formula  space group  case  method  remark  result
pristine p(2×2)-reconstructed Ge(100) with buckled dimers  -  N atom (in C3H8N; bonded to 2 C, and to Ge of the surface) of the adsorbed product of the step Hf(NEtMe)4 → Hf(NEtMe)3* + NEtMe*, at a coverage of 0.78/nm²  HSE06 ΔSCF on r²SCAN+rVV10 geometries  not checked against measurements; the product may have lower forms  ΔBE(N 1s) relative to N bonded to 2 C and 1 Hf in Hf(NEtMe)4(g) -0.42 eV
transition state of the gas-phase reaction Al(CH3CH(CH3)O)(CH3)2 + Si(CH3)(OSiH3)3 → Al(CH3)3 + Si(OSiH3)3(OCH(CH3)2)  -  singlet path; second reactant: a molecular model of a methyl; surface modeled: a low-k organosilicate  ωB97X-D3(BJ)  another of the model's groups binds in the highest saddle, which may lie too low  length of the developing silicon–oxygen bond 1.83 Å; Mayer bond order between the bond-forming Si and O atoms 0.65
β-Ga2O3:Nb (C2/m) with [Nb] = 3.2×10²¹ cm⁻³ (8.33% of the Ga sites)  -  dopants: neutral and periodic, site neighbors: 6 O, lattice: undoped r2SCAN, site symmetry: m, SOC: off  HSE06 on r²SCAN geometries  not checked against measurements  calculated mean energy of the second-lowest majority-spin impurity band in the gap (above the valence band edge) 4.30 eV; calculated bottom of the second-lowest majority-spin impurity band in the gap (above the valence band edge) 4.18 eV; calculated top of the second-lowest majority-spin impurity band in the gap (above the valence band edge) 4.36 eV; filling of the second-lowest majority-spin impurity band in the gap 98 %; share on Nb of the second-lowest majority-spin impurity band in the gap 80 %; 2nd-lowest majority-spin in-gap IB weight on Nb's neighbors 11 %
the reaction SiFI* → SiF* + I* on Si-terminated TaSi2(10-12)  -  -  optB88-vdW//rev-vdW-DF2  the same calculation in rev-vdW-DF2 missed its lab check  activation barrier relative to the adsorbed reactant 0.11 eV
amorphous indium zinc oxide with an atomic In:Zn ratio of 1:1  -  Zn atom (bonded to 4 O and 1 H; to 4 O without the defect; 2.17 Å from the defect) at an O vacancy holding one H (charge +1; as H on metal; the missing O was bonded to 1 In and 3 Zn; nearest metals Zn at 1.9 Å, Zn at 2.0 Å, Zn at 2.2 Å, In at 2.4 Å and Zn at 3.0 Å)  HSE06 on r²SCAN geometries  such values missed their lab check; a learned potential made the glass  nuclear quadrupole coupling constant C_Q of ⁶⁷Zn -13.9 MHz
gaseous YI2⁺  -  singlet, cation of: yttrium diiodide  ωB97X-D3(BJ)  -  distance from the yttrium centre to a ligand iodine atom 2.653 Å; I–Y–I interatomic angle 114 °
a-SiO2 with free OH at 1.4 per nm²  -  reaction Si* + 2 B(CH3)3(g) → [2 B in Si's place, with 2 CH3 adsorbed]* + Si(CH3)4(g) at a top Si atom (originally bonded to 4 O), 1.45 nm² supercell  HSE06-D3(BJ)//r²SCAN+rVV10  not checked against measurements; a state may be metastable; one patch of a glass that a learned potential made; the site is in a strained three-membered ring; the surface is metastable, as it has a lower form  reaction energy of the conversion -2.53 eV
H adatom on free-standing phosphorene  -  -  rev-vdW-DF2  such values missed their lab check  E(0/+) - E_VBM 0.22 eV; E_CBM - E(0/+) 0.56 eV; (+1/0) charge transition level relative to the vacuum level -4.93 eV; E(-/0) - E_VBM 0.84 eV; E_CBM - E(-/0) -0.06 eV; (0/-1) charge transition level relative to the vacuum level -4.31 eV
adsorbate-free W(110)  -  Br atom (bonded to Hf, and to W of the surface; one of 2 alike) of intact adsorbed HfBr4, at a coverage of 0.88/nm²  r²SCAN ΔSCF on r²SCAN+rVV10 geometries  not checked against measurements; at best metastable, as a reacted form is lower  Br 3d5/2 core-level shift (CLS) from Br bound to Hf in gas-phase HfBr4 after conversion to the vacuum scale by adding the adsorbate-free surface's work function -2.04 eV; Br 3d5/2 initial-state shift vs. Hf-bound Br in HfBr4(g), adsorbate-free surface work function added 0.35 eV; core-hole screening part of the Br 3d5/2 CLS relative to Br bonded to Hf in an isolated HfBr4 molecule, with the pre-adsorption surface work function added to the binding energy -2.39 eV
(111) rs-SrO/rs-BaO SL  -  single R-3m domain at 0 K, 1 then 1 cation planes repeated, cell clamped at its stress-free dimensions, pseudocubic axes c ≥ b ≥ a  DFT-LDA  not checked against measurements  out-of-plane dielectric constant between fields of ±1 MV/cm 32.7; electric-field-induced polarisation along the stacking direction at 1 MV/cm 2.80 μC/cm2; Wst (1 MV/cm, E ⊥ layers) 1.41 J/cm³
amorphous phase of In-Ga-Zn-O with 2:1:1 cation stoichiometry  -  H atom (neighbours In at 1.83 Å (which has 4 O), In at 2.09 Å (5 O); nearest O at 2.90 and 2.97 Å) at an O vacancy holding one H (charge +1; as H on metal; the missing O was bonded to 2 In and 1 Ga; nearest metals In at 2.1 Å, In at 2.1 Å, Ga at 2.8 Å, Zn at 3.7 Å and Ga at 3.9 Å)  r2SCAN meta-GGA  such values missed their lab check, which had only other elements; a learned potential made the glass; includes a lasting rearrangement of the glass  ²H quadrupole coupling C_Q (eQV_zz/h) 0.053 MHz; EFG asymmetry parameter η 0.21
N-doped Pca2₁ Hf0.5Zr0.5O2 with N substituting on 3.12% of the anion sublattice and compensating O vacancies on 1.56% of O sites  -  (001) film, 0% biaxial strain, Hf16Zr16O61N2 SQS cell, single domain, axis 1 = long axis, axis 3 ∥ P (fluorite reference)  r2SCAN meta-GGA  not checked against measurements  second-order elastic constant C11 375 GPa; second-order elastic constant C22 397 GPa; second-order elastic constant C33 403 GPa; second-order elastic constant C23 133 GPa; second-order elastic constant C13 112 GPa; second-order elastic constant C12 145 GPa
HfCl4 adsorbed on hydroxylated rutile SnO2(110), with 4.7 terminal OH and 4.7 bridging OH per nm²  -  coverage 0.78 per nm², intact  r²SCAN+rVV10  -  surface deformation energy 1.64 eV; deformation energy of the adsorbate 1.83 eV; interaction energy of the strained adsorbate and surface in the distortion/interaction analysis -5.38 eV; ΔEc,nl on adsorption (nonlocal dispersion term) -0.46 eV; ΔZPVE upon adsorption 0.02 eV; largest harmonic wavenumber of the adsorbed species 352 cm^-1
wurtzite GaN  P63mc  substitutional W on the Ga site, spin magnetic moments of 1 and 2 μB in charge states +2 and +1, respectively  HISS  such values missed their lab check  Franck–Condon shift dFC in charge state +2, from the geometry of charge state +1 0.72 eV; Huang–Rhys factor in charge state +2, starting from the geometry of charge state +1 12; accepting-mode phonon energy ħΩ for charge state +2, along the +2/+1 configuration coordinate 53 meV; Franck–Condon shift dFC in charge state +1, from the geometry of charge state +2 0.71 eV; Huang–Rhys factor in charge state +1, starting from the geometry of charge state +2 13; accepting-mode phonon energy ħΩ for charge state +1, along the +2/+1 configuration coordinate 51 meV
Ni6 cluster adsorbed on the bare (100) surface of distorted cubic TaN  -  energetically preferred 3D or upright adsorption geometry  DFT (PBEsol)  the heaped form may be barely stable, or a saddle; a soft, vacancy-free slab, unlike the real crystal  minimum Ni-Ni interatomic distance in the cluster 2.29 Å; d_min to surface N 1.85 Å; Bader net charge on the supported cluster (positive = electron-deficient) -0.54 e; net Hirshfeld spin moment of the cluster 0.0 μB; metal–support adhesion energy of the whole cluster, with the free cluster held in its adsorbed shape (positive if bound) 12.69 eV
orthorhombic NiSi  Pnma  diffusion of interstitial He, on the way He takes a site of Si and pushes that atom out, in the fastest direction, along [010], under 1 bar of He, as if the solution stayed dilute and no compound formed  PBEsol + harmonic transition-state theory on rescaled r²SCAN geometries and vibrations  not checked against measurements  log10 permeability in atoms/(m·s) at 100 °C -48.3; log10 permeability in atoms/(m·s) at 400 °C -19.6; log10 permeability in atoms/(m·s) at 800 °C -6.2
reaction C2H4* → 2 CH2* on Mo/N-terminated β-Mo2N(001)  -  -  RPBE//rev-vdW-DF2  -  activation barrier relative to the adsorbed reactant 1.39 eV; transition-state level on the energy profile, with the gas-phase reactant as zero 0.89 eV
Sr10Al4Si6O  Immm  r2SCAN structure, axes a < b < c  r²SCAN + Boltzmann transport with a constant mean free path  not checked against measurements  three-axis-averaged transverse orbital Δρ/ρ(0) at Bℓ = 100 T nm (ℓ the mean free path) 2.1 %; three-axis-averaged transverse orbital Δρ/ρ(0) at Bℓ = 1000 T nm (ℓ the mean free path) 100 %; orbital Δρ/ρ (B ∥ I, three-axis average, Bℓ = 100 T nm) 1.1 %; orbital Δρ/ρ (B ∥ I, three-axis average, Bℓ = 1000 T nm) 34 %
Mo⁺ + O dissociation channel of isolated MoO⁺  -  -  ωB97M-V//ωB97X-D3(BJ)  not checked against measurements; a ground state's spin is unsure  dissociation energy (T = 0 K) 4.55 eV
gas-phase CoI homolysis to Co and I  -  -  CCSD(T)//ωB97X-D3(BJ)  not checked against measurements; includes a large, rough spin-orbit shift  bond dissociation energy (BDE) at 0 K 2.85 eV
amorphous gallium zinc oxide with an atomic Ga:Zn ratio of 1:2  -  O atom (bonded to 2 Ga at 1.80 to 1.81 Å), quenched sample no. 2, free of defects  LAK on r²SCAN geometries  such values missed their lab check; a learned potential made the glass; the sign means little, as η is near 1  ¹⁷O quadrupolar coupling constant C_Q -4.33 MHz
polar orthorhombic (Pca21) HfO2 with Sn on 18.8% of the cation sites  -  stress-free, one quasi-random Hf26Sn6O64 cell, lowest unconstrained path found for polarization reversal in 32 formula units  HSE06 on r²SCAN+rVV10 geometries  the saddle is unconfirmed  calculated E_gap (at the transition state) 5.6 eV
clean (001) face of TiSi2 in the C54 structure  -  Si atom (in SiH3; bonded to 3 H, and to 2 Si and 2 Ti of the surface) of reacted Si2H6 (split into 2 × SiH3 (on Si and Ti)), at a coverage of 0.64/nm²  r²SCAN+rVV10  the thin slab distorts; the surface is metastable, as it has a lower form; other products may be lower  height above the topmost non-hydrogen atom of the adsorbate-free surface 1.6 Å
neutral Ne atom interacting with a neutral Sr atom in vacuum  -  lowest-energy electronic state found  scalar-relativistic r²SCAN  -  ε_HOMO(R = 1.1 Å) -3.35 eV; ε_HOMO(R = 1.2 Å) -3.33 eV; ε_HOMO(R = 1.3 Å) -3.30 eV; ε_HOMO(R = 1.4 Å) -3.28 eV; ε_HOMO(R = 1.5 Å) -3.27 eV; ε_HOMO(R = 1.6 Å) -3.27 eV
CCHCHCHCCH2CH2CO* on Rh(211)  -  -  r²SCAN+rVV10//rev-vdW-DF2  the same calculation in rev-vdW-DF2 missed its lab check; the slab's lower magnetic state isn't used  ΔEf (vs. CH4(g), H2O(g), H2(g)) 7.49 eV
rutile TiO2 supercell (16 formula units) containing 1 oxygen vacancy and 2 Al substituting for Ti  -  lowest-energy config. found, (110) film strained to match IrO2, s.g. Cm, ideal rutile axes a ≤ b  DFT-LDA  not checked against measurements; the rutile cell can't hold a distortion that may lower it; for one orientation of the dopants; the cell is polar, so this may be a frozen ferroelectric's response; undoped rutile TiO2 comes out much too soft; includes local shifts around the defects  polarization P from ionic displacements and formal charges 29.5 μC/cm2
neutral Mg atom interacting with a neutral Pt atom in vacuum  -  pair energy minus the sum of the isolated-atom energies, lowest state found  scalar-relativistic r²SCAN  not checked against measurements  two-body interaction energy at 0.25 Å separation 8846.5 eV; two-body interaction energy at 0.3 Å separation 5654.2 eV; two-body interaction energy at 0.35 Å separation 3799.5 eV; two-body interaction energy at 0.4 Å separation 2654.3 eV; two-body interaction energy at 0.45 Å separation 1897.3 eV; two-body interaction energy at 0.5 Å separation 1376.8 eV
B substituting for one Mo atom at a depth of 4.6 Å in Si-terminated hexagonal MoSi2(10-11)  -  structural relaxation displaces boron from the site  RPBE on rescaled rev-vdW-DF2 geometries  the same calculation in rev-vdW-DF2 missed its lab check on pure metals; metastable, as the impurity lies lower away from the site  substitutional incorporation energy (B source: gaseous BH3 minus 3/2 H2, Mo sink: crystalline Mo) 3.73 eV
the product complex of the gas-phase ligand exchange Ga(CH3)3 + Al(CH3)2Cl → Ga(CH3)2Cl + Al(CH3)3  -  singlet  PW6B95-D3(BJ)//ωB97X-D3(BJ)  not checked against measurements  H(298 K) − ΣH(free reactants, 298 K) -71.5 kJ/mol
amorphous phase of In-Ga-Zn-O with 2:1:3 cation stoichiometry  -  O atom (bonded to 1 In and 3 Zn; 2.84 Å from the defect) at an O vacancy (charge +2; the missing O was bonded to 1 In, 1 Ga and 2 Zn; nearest metals Zn at 1.8 Å, In at 2.1 Å, Zn at 2.5 Å, Ga at 2.7 Å and Zn at 3.1 Å)  HSE06 on r²SCAN geometries  such values missed their lab check; a learned potential made the glass; includes a lasting rearrangement of the glass  ¹⁷O quadrupolar coupling constant C_Q -4.21 MHz
neutral Be atom interacting with a neutral Zn atom in vacuum  -  lowest state identified, spin-unrestricted SCF  scalar-relativistic r²SCAN  -  net number of unpaired spins at a separation of 0.8 Å 2; net number of unpaired spins at a separation of 0.9 Å 2; net number of unpaired spins at a separation of 1 Å 2; net number of unpaired spins at a separation of 1.1 Å 2; net number of unpaired spins at a separation of 1.2 Å 2; net number of unpaired spins at a separation of 1.3 Å 2
the reaction SiI4* → SiI3* + I* on Si-terminated MnP-type RhSi(011) (axes b < a < c)  -  -  optB88-vdW//rev-vdW-DF2  the same calculation in rev-vdW-DF2 missed its lab check; it probably has a faster way to split; a reactant or product has no intact minimum  transition-state level on the energy profile, with the gas-phase reactant as zero -1.20 eV